Computed values

optB88-vdW//rev-vdW-DF2 gives Co(CH₂CHCH₂)(CO)₂ adsorbed on CoSi₂(110) exposing both Co and Si atoms (remark: the same calculation in rev-vdW-DF2 missed its lab check) an energy of formation from Co(s), CH₄(g), H₂O(g) and H₂(g) of 4.62 eV.
HSE06 predicts that interstitial oxygen near the interface between amorphous HfO₂ and the underlying amorphous InGaZn₄O₇ (1.6 Å into the amorphous HfO2 from interface 2, bonded to 1 O at charge +2, bonded to 1 Hf + 1 In + 2 Zn at charge -2, Fermi level at the VBM of amorphous InGaZn4O7, against O2 molecules) (remark: one site in one model; the defect moves or rebonds away from this site; its depth differs with its charge; not checked against measurements) has a formation energy of the defect with charge q = -1 of 2.87 eV and a formation energy of the defect with charge q = -2 of 4.86 eV.
optB88-vdW//rev-vdW-DF2 gives SiH₃SiHSiH₃ adsorbed on the Si-terminated TaSi₂(101̄2) surface pre-covered by 9.2 Cl nm⁻² (1.53 nm² cell) (remark: the same calculation in rev-vdW-DF2 missed its lab check on clean surfaces; the surface itself rearranges; the layer rearranges into a higher form than its reference, and a lower one may exist; the layer has a lower arrangement that the search missed; may include a further rebuilding of the surface; the layer is metastable) a formation energy (reference species: SiH₄(g), H₂(g)) of 0.50 eV.
HSE06 predicts that an O vacancy near the interface of HfO2 on GaN(0001) (2.1 Å into the amorphous HfO2 from interface 2, the N face, (000-1), of GaN against HfO2, at a site bonded to 3 Hf, Fermi level at the VBM of GaN, against O2 molecules) (remark: one site in one model; not checked against measurements) has a formation energy of the defect with charge q = +1 of 3.61 eV and a formation energy of the defect with charge q = 0 of 6.49 eV.
optB88-vdW//rev-vdW-DF2 gives CHC(O)CCHO on Ir(100) (remark: the same calculation in rev-vdW-DF2 missed its lab check) a formation energy E_f with respect to gaseous CH₄, H₂O and H₂ of 3.96 eV.
HISS gives a substitutional H on an O site in amorphous indium magnesium oxide (In/Mg = 5/1) (mean over sites, Fermi level at the conduction band minimum, against ½O2 and ½H2) (remark: a learned potential made the glass; not checked against measurements; only 6 of 12 sites gave a value; some of its traps are shallow in r2SCAN, and may ionise in a larger cell) a formation energy at charge -1 of 4.88 eV.
rev-vdW-DF2 predicts that COOH/D0_23-ZrAl₃(110) (Al-terminated) (remark: this method missed its lab check) has a formation energy E_f with respect to gaseous H₂O, CH₄ and H₂ of 0.82 eV.
DD-PBE0 gives an intact O₂ molecule in the interstitial space of amorphous In–Ga–Zn oxide (In/Ga/Zn = 1/1/2) (at a site beside a void where it rests at charge 0 as a triplet O2 molecule, with O bonded to no metal, and O bonded to no metal, Fermi level at the conduction band minimum, against O2 gas) (remark: a learned potential made the glass; not checked against measurements, and a related check on crystals missed; without dispersion; one site in one model) a formation energy at charge 0 of 1.14 eV.
RPBE//rev-vdW-DF2 predicts that SiCl on Rh(100) (remark: the same calculation in rev-vdW-DF2 missed its lab check) has a formation energy E_f with respect to gaseous SiH₄, HCl and H₂ of -2.99 eV.
rev-vdW-DF2 gives AlCl4 adsorbed on Al-terminated NiAl(100) (remark: this method missed its lab check; some starts fell apart, so it may be short-lived) an energy of formation from Al(s), HCl(g) and H₂(g) of -7.38 eV.
HSE06 gives near-interface H interstitial in the o-Hf₀.₅Zr₀.₅O₂(100)/a-Al₂O₃ stack (3.5 Å into the amorphous Al2O3 from interface 1, bonded to 1 O at charge +1, bonded to 2 Al at charge -1, Fermi level at the VBM of orthorhombic Hf0.5Zr0.5O2, against H2 molecules) (remark: one site in one model; its depth differs with its charge; not checked against measurements) a formation energy of the defect with charge q = +1 of -3.25 eV.
RPBE//rev-vdW-DF2 gives Al(C2H5)(dmap) adsorbed on Al/Cu-terminated θ-CuAl2(101) (dmap: 1-dimethylamino-2-propoxide) (remark: the same calculation in rev-vdW-DF2 missed its lab check) a ΔE_form, energy zero set by solid Al and CH₄, H₂O, NH₃ and H₂ gases of 5.72 eV.
r²SCAN predicts that near-interfacial oxygen vacancy in the Al₂O₃/Ge(001) system (0.6 Å into the amorphous Al2O3 from interface 2, the lower (001) face of Ge against Al2O3, at a site bonded to 1 Al + 2 Ge, Fermi level at the VBM of Ge, against O2 molecules) (remark: one site in one model; includes a wider rearrangement of the stack; not converged with the cell's size; not checked against measurements) has a formation energy of the defect with charge q = -2 of 4.93 eV.
HISS predicts that the oxygen interstitial (O_i) in the vicinity of the SiO₂–4H-SiC(112̄0) interface (7.4 Å into the 4H-SiC from interface 2, bonded to 1 C + 2 Si at charge +2, bonded to 4 Si at charge -2, Fermi level at the VBM of 4H-SiC, against O2 molecules) (remark: one site in one model; its depth differs with its charge; not checked against measurements) has a formation energy of the defect with charge q = -2 of 6.82 eV.
r2SCAN+rVV10//rev-vdW-DF2 predicts that SiH₃SiH₂SiH₂ adsorbed on Si-terminated MnP-type RhSi(011) (axes b < a < c) precovered with 12.6 Si per nm² (1.58 nm² cell) (remark: the same calculation in rev-vdW-DF2 missed its lab check on clean surfaces; the search may have missed a lower arrangement of the layer) has a formation energy (reference species: SiH₄(g), H₂(g)) of -0.87 eV and a change in adsorption energy relative to the clean surface (positive = weaker binding) of 1.16 eV.
HISS predicts that F interstitial in amorphous InGaZnO₄ (cooling rate 270 K/ps) (at a site where it rests at charge -1 as a fluoride ion, with F bonded to Ga at 1.97 Å, In at 2.18 Å, Fermi level at the conduction band minimum, against ½F2) (remark: a learned potential made the glass; not checked against measurements; one site in one model) has a formation energy at charge -1 of -3.93 eV.
optB88-vdW//rev-vdW-DF2 gives HCOO on Ru(0001) with 5.9 preadsorbed O atoms per nm² (1.02 nm² cell) (remark: the same calculation in rev-vdW-DF2 missed its lab check on clean surfaces) a formation energy E_f with respect to gaseous H₂O, CH₄ and H₂ of 0.71 eV and a change in adsorption energy relative to the clean surface (positive = weaker binding) of 0.17 eV.
rev-vdW-DF2 gives Al adatom on Mo(110) precovered with 14.3 Al atoms per nm² (1.12 nm² cell) (remark: this method missed its lab check on clean surfaces) a formation energy relative to Al(s) of -0.01 eV and a change in adsorption energy relative to the clean surface (positive = weaker binding) of 0.52 eV.
HSE06 gives interstitial O near the interface of amorphous Al2O3 on amorphous In3GaZn2O8 (7.3 Å into the amorphous In3GaZn2O8 from interface 2, bonded to 1 In + 1 O + 1 Zn at charge +2, bonded to 2 In + 2 Zn at charge -2, Fermi level at the VBM of amorphous In3GaZn2O8, against O2 molecules) (remark: one site in one model; not converged with the cell's size; not checked against measurements) a formation energy of the defect with charge q = +2 of -1.54 eV.
optB88-vdW//rev-vdW-DF2 gives AlH(CH3) adsorbed on Al/Cu-terminated η2-CuAl(001) (axes b < c < a) (remark: the same calculation in rev-vdW-DF2 missed its lab check) a formation energy from bulk Al and gaseous CH₄ of -0.44 eV.
r²SCAN predicts that Ga-on-Si substitution near the Si₃N₄/polar GaN interfaces (2.6 Å into the amorphous Si3N4 from interface 1, the Ga face, (0001), of GaN against Si3N4, at a site bonded to 4 N, Fermi level at the VBM of GaN, against α-Ga and Si) (remark: one site in one model; the defect moves or rebonds away from this site; not checked against measurements) has a formation energy of the defect with charge q = 0 of 3.70 eV and a formation energy of the defect with charge q = -1 of 4.04 eV.
rev-vdW-DF2 predicts that a SiH₃SiH₂SiH₂ surface species on NiSi(010) with Ni and Si in the outermost layer (axis lengths b < a < c) (remark: this method missed its lab check; an adsorbate has partly split) has a formation energy (reference species: SiH₄(g), H₂(g)) of -2.07 eV.
HISS predicts that interstitial Si near the interface of Si4O5N2 on Si(001) (0.3 Å into the amorphous Si4O5N2 from interface 1, bonded to 1 N + 3 Si at charge +2, bonded to 1 O + 2 Si at charge -2, Fermi level at the VBM of Si, against Si) (remark: one site in one model; includes a wider rearrangement of the stack; the defect moves or rebonds away from this site; not converged with the cell's size; not checked against measurements) has a formation energy of the defect with charge q = +2 of 1.19 eV and a formation energy of the defect with charge q = +1 of 1.58 eV.
rev-vdW-DF2 gives SiH3SiHSiH3 adsorbed on Si-terminated PtSi(011) (axes b < a < c) precovered with 5.1 F per nm² (1.58 nm² cell) (remark: this method missed its lab check on clean surfaces) a formation energy (reference species: SiH₄(g), H₂(g)) of -0.42 eV and a change in adsorption energy relative to the clean surface (positive = weaker binding) of 0.73 eV.